Calculations on the point defect Zr_Te in paratellurite (TeO2) with r2SCAN (remark: this charge state isn't settled) yield a nearest-neighbor Zr-O distance (charge state +3) of 2.07 angstrom, a distance of the Zr atom from the lattice site, charge +3 of 0.90 angstrom, a nearest-neighbor Zr-O distance (charge state 0) of 1.94 angstrom, a distance of the Zr atom from the lattice site, charge 0 of 0.02 angstrom, a nearest-neighbor Zr-O distance (charge state -2) of 1.98 angstrom and a distance of the Zr atom from the lattice site, charge -2 of 0.15 angstrom.
Calculations on Al(NMe2)3 adsorbed on Si(100)-(2×1), with one H on each dimer atom (adsorbed without dissociation, 0.85/nm²) with r2SCAN+rVV10 (remark: at best metastable, as a reacted form is lower in r2SCAN+rVV10) yield a minimum non-bonding separation of adsorbate Al from surface H of 2.54 angstrom and a largest change in Al–N bond distance upon adsorption of 0.010 angstrom.
With ωB97X-D3(BJ), we obtain for gaseous TiHCl2⁻ (triplet, anion of: dichlorohydridotitanium) a harmonic normal-mode frequency no. 1 of 6 counted from the lowest of 88 cm^-1, a harmonic normal-mode frequency no. 2 of 6 counted from the lowest of 230 cm^-1, a harmonic normal-mode frequency no. 3 of 6 counted from the lowest of 297 cm^-1, a harmonic normal-mode frequency no. 4 of 6 counted from the lowest of 356 cm^-1, a harmonic normal-mode frequency no. 5 of 6 counted from the lowest of 474 cm^-1 and a harmonic normal-mode frequency no. 6 of 6 counted from the lowest of 1507 cm^-1.
Calculations on an O atom (bonded to 1 In, 1 Ga and 1 Zn; to 2 In, 1 Ga and 1 Zn without the defect; 3.18 Å from the defect) at an O vacancy holding one H (charge -1; as H on metal; the missing O was bonded to 2 In, 1 Ga and 1 Zn; nearest metals In at 2.0 Å, Zn at 2.0 Å, Ga at 2.5 Å, In at 2.6 Å and Zn at 3.1 Å) in amorphous indium gallium zinc oxide with an atomic ratio of In:Ga:Zn = 1:3:6 with r2SCAN (remark: not checked against measurements; a learned potential made the glass; the structure isn't a minimum in HSE06; metals trap two of the electrons, and in HSE06 such forms are almost never as stable as charge +1; includes a lasting rearrangement of the glass; without the cell's charged background, about 0.2 eV higher per unit of positive charge; with the core hole its sign may differ) yield an O 1s binding energy shift without final-state effects, relative to the O average in the defect-free film of 0.35 eV and an initial-state ΔBE(O 1s) vs. the same atom without the defect of -0.32 eV.
With CCSD(T)//ωB97X-D3(BJ), we obtain for the ionizing collision of an electron with a free SbBr molecule yielding Sb + Br⁺ + 2e (remark: not checked against measurements) a thermochemical threshold at 0 K of 14.15 eV.
Calculations on gaseous InF2(NH2) (name: amidodifluoroindium) with ωB97M-V//ωB97X-D3(BJ) (remark: not checked against measurements) yield a first vertical ionization energy of 10.77 eV, an adiabatic ionization energy of 9.80 eV, a VEA of 0.55 eV, an adiabatic electron affinity of 1.64 eV and an anion vertical electron detachment energy (VEDE) of 2.86 eV.
Calculations on Y on C's site in 3C-SiC (F-43m) (charge +3, Y relaxed off the site, no free-carrier scattering, 1e20 defects/cm³) with PBEsol (partly with r2SCAN force constants) + T-matrix and Boltzmann transport (remark: the same calculation in r2SCAN missed its lab check on dopants that give free carriers; the defect's scattering is probably a little low; may not be converged in the phonon mesh; from a small supercell, whose images affect the defect strongly) yield a lattice thermal conductivity at 300 K with a boundary scattering length of 20 nm of 24.3 W/m-K, a lattice thermal conductivity at 300 K with a boundary scattering length of 100 nm of 44.7 W/m-K and a lattice thermal conductivity at 300 K with a boundary scattering length of 1000 nm of 63.9 W/m-K.
Calculations on the band of the bend of GeH bonded to three Ge (2 modes per cell) at the reacting site before the step Ge-H* + HfCl4 → Ge-Cl* + HfHCl3 on hydrogen-terminated germanium (100)-(2×1) with one hydrogen atom at each end of every dimer (A_cell = 1.3 nm²) with PBEsol (remark: not checked against measurements; rough, from few k-points) yield a total in-plane IR intensity per cell (both components added) of 1100 km/mol.